Calculated properties

Crystal & Functional & Nearest surface Al distance from adsorbate C [angstrom] & Nearest surface Al distance from adsorbate N [angstrom] & Nearest surface Cu distance from adsorbate N [angstrom] & Adsorbate C–N bond length [angstrom] & Adsorbate N–H bond length [angstrom] \\
\hline
CNH adsorbed on Al/Cu-terminated θ-CuAl2(101) & rev-vdW-DF2 & 2.02 & 1.91 & 2.08 & 1.47 & 1.02 \\